{"formula": "Hf3ZnCo2Ga3", "sg": "P-6", "xc": "DFT (LDA)", "remark": "doubtful: it includes the strain energy of another functional's geometry", "mixing enthalpy with respect to P6̄2m HfCoGa and P6̄2m HfZnGa [meV per atom]": -49.79}